Calculated properties

crystal & symmetry & system & theory & remark & close anti-site pair energy [eV] \\
\hline
rhombohedral Al4C3 & - & Al–C antisite pair, charge: 0 & r²SCAN & ends as another defect, in which an exchanged atom lies far from the site that it was given & 6.35 \\
P1 Ru1 Ti1 & P-62m & Ru–Ti antisite pair, charge: 0 & r²SCAN & - & 1.70 \\
α-SrGeO3 & - & Ge–Sr antisite pair, charge: 0 & r²SCAN & ends as another defect, in which an exchanged atom lies far from the site that it was given & 4.63 \\
Ge2 Ru2 Sr1 & I4/mmm & Ge–Ru antisite pair, charge: 0 & r²SCAN & - & 3.23 \\
O1 Ti2 Zr1 & Cmmm & Ti–Zr antisite pair, charge: 0 & r²SCAN & - & 0.54 \\
ordered Hg0.5Cd0.5S & P-4m2 & Cd–Hg antisite pair, charge: 0 & r2SCAN+rVV10 & - & -0.01 \\
Cr23C6-type Co23B6 & - & B–Co antisite pair, charge: 0 & r²SCAN & ends as another defect, in which an exchanged atom lies far from the site that it was given & 1.26 \\
D019 MoCo3 & P63/mmc & Co and Mo on each other's sites, charge: 0 & r²SCAN & - & 1.41 \\